Calculated properties

HSEsol run on tetragonal NaAgAl2S4 [I-4] finished: calculated min. direct gap = 3.76 eV, ρ = 3.02 g/cc, ΔE vs. competing phases = 12 meV/atom
r2SCAN+rVV10 run on tetragonal Cs2KAgF6 [I4/mmm] finished: ρ = 4.53 g/cc, ΔE vs. competing phases = 44 meV/atom, E_coh = 3.47 eV/atom
DFT (r2SCAN) run on rhombohedral Ba7Ga2Sb6 [R3] finished: net magnetization = 0.0 μ_B/atom
DFT (r2SCAN) run on orthorhombic ThCoAl [Pnma], without spin polarization finished: shear modulus of elasticity = 55.6 GPa, Young's modulus = 141 GPa